First-principles data

Task: estimate the r2SCAN+rVV10 result for polar Pca2₁ ZrO$_2$ containing Cd on 9.38% of cation sites together with compensating O-site vacancies on 4.69% of O sites (stress-free, one quasi-random Zr29Cd3O61 cell) (remark: the polar phase is strongly distorted).
Answer: Bader charge of Cd (average) 1.35 e, Bader charge of Zr (average) 2.68 e and Bader charge of O (average) -1.34 e